Crystal  Symmetry  Theory  Remark  Result
SnEu3I2  P-3m1, no. 164  r2SCAN+rVV10  -  largest atomic moment 7.00 μB; magnetisation 0.00 T; size of the spin polarisation at Fermi level 0.0 %; lead of parallel spins over the best other order -16 meV per magnetic atom
VPb2F6  Fm-3m, no. 225  r2SCAN meta-GGA  the magnetic order is undecided  largest atomic moment 1.98 μB; magnetisation 0.00 T; lead of parallel spins over the best other order 0.0 meV per magnetic atom
CuAgRb2Cl6  Fm-3m, no. 225  r2SCAN+rVV10  the magnetic order is undecided  largest atomic moment 0.14 μB; magnetisation 0.00 T; size of the spin polarisation at Fermi level 0.0 %; lead of parallel spins over the best other order -1 meV per magnetic atom
ZrCoNiAl  F-43m  r2SCAN meta-GGA  -  largest atomic moment 1.47 μB; magnetisation 0.41 T; size of the spin polarisation at Fermi level 91 %; lead of parallel spins over the best other order 31.4 meV per magnetic atom
NbF4  I4/mmm, no. 139  r2SCAN+rVV10  -  largest atomic moment 0.41 μB; magnetisation 0.00 T; lead of parallel spins over the best other order -96 meV per magnetic atom
FeCo2Si2  C2/m  r2SCAN meta-GGA  -  largest atomic moment 3.00 μB; magnetisation 0.88 T; size of the spin polarisation at Fermi level 100 %; lead of parallel spins over the best other order 59 meV per magnetic atom
CsTiTe2  C2/m  r2SCAN meta-GGA  -  largest atomic moment 0.97 μB; size of the spin polarisation at Fermi level 100 %
GdAg3Cl6  R-3, no. 148  DFT (PBE)  -  largest atomic moment 6.88 μB; magnetisation 0.18 T; lead of parallel spins over the best other order 0.0 meV per magnetic atom
A-site-ordered perovskite Cr4Cu3CaO12  -  r2SCAN meta-GGA  -  largest atomic moment 1.96 μB; magnetisation 0.00 T; size of the spin polarisation at Fermi level 0.0 %; lead of parallel spins over the best other order -60 meV per magnetic atom
Mn3NiLa4O12  P-1, no. 2  r2SCAN+rVV10  -  largest atomic moment 3.36 μB; magnetisation 0.65 T; size of the spin polarisation at Fermi level 100 %; lead of parallel spins over the best other order 14 meV per magnetic atom
FeMnO2  P-4m2, no. 115  r2SCAN+U  -  largest atomic moment 4.02 μB; magnetisation 0.23 T; lead of parallel spins over the best other order -155 meV per magnetic atom
Mn2Sr4Li5N8  C2, no. 5  r2SCAN meta-GGA  the magnetic order is undecided  largest atomic moment 1.45 μB; magnetisation 0.00 T; lead of parallel spins over the best other order -1 meV per magnetic atom
Ni2Se3  Cmc2_1, no. 36  r2SCAN meta-GGA  the magnetic order is undecided  largest atomic moment 0.25 μB; magnetisation 0.00 T; size of the spin polarisation at Fermi level 0.0 %; lead of parallel spins over the best other order -1 meV per magnetic atom
Ni3MnN  Pm-3m, no. 221  DFT (PBE)  -  largest atomic moment 3.96 μB; magnetisation 1.13 T; size of the spin polarisation at Fermi level 63 %; lead of parallel spins over the best other order 22 meV per magnetic atom
NpVB4  P6/mmm  r2SCAN meta-GGA  -  largest atomic moment 2.48 μB; magnetisation 0.00 T; size of the spin polarisation at Fermi level 0.0 %; lead of parallel spins over the best other order -22 meV per magnetic atom
K4Mn3F12  I4/mmm  DFT (PBE)  -  largest atomic moment 3.61 μB; magnetisation 0.00 T; lead of parallel spins over the best other order -14 meV per magnetic atom
cubic Laves phase Co2Ta  -  DFT (PBE)  -  largest atomic moment 0.37 μB; magnetisation 0.21 T; size of the spin polarisation at Fermi level 31 %; lead of parallel spins over the best other order 5 meV per magnetic atom
TiMnAs  P-62m  r2SCAN meta-GGA  the magnetic order is undecided  largest atomic moment 3.03 μB; magnetisation 0.20 T; size of the spin polarisation at Fermi level 7 %; lead of parallel spins over the best other order -32 meV per magnetic atom
CoLaBaO4  I4mm, no. 107  r2SCAN+U  the magnetic order is undecided  largest atomic moment 2.07 μB; magnetisation 0.24 T; size of the spin polarisation at Fermi level 100 %; lead of parallel spins over the best other order 1 meV per magnetic atom
Os2LiKO6  P6_3/mmc, no. 194  r2SCAN meta-GGA  -  largest atomic moment 0.81 μB; magnetisation 0.00 T; lead of parallel spins over the best other order -101.3 meV per magnetic atom
UThSb4  P4mm, no. 99  r2SCAN+rVV10  -  largest atomic moment 2.26 μB; magnetisation 0.00 T; size of the spin polarisation at Fermi level 0.0 %; lead of parallel spins over the best other order -111 meV per magnetic atom
KFe2TaSe4  Cm  r2SCAN+rVV10  -  largest atomic moment 2.90 μB; magnetisation 0.00 T; lead of parallel spins over the best other order -19 meV per magnetic atom
MoScPr2O6  P2_1/c, no. 14  r2SCAN meta-GGA  4f moments left out  largest atomic moment 1.61 μB; magnetisation 0.00 T; lead of parallel spins over the best other order -13 meV per magnetic atom
Mn7PoO12  Im-3, no. 204  r2SCAN meta-GGA  the magnetic order is undecided  largest atomic moment 3.82 μB; magnetisation 1.18 T; size of the spin polarisation at Fermi level 100 %; lead of parallel spins over the best other order -2 meV per magnetic atom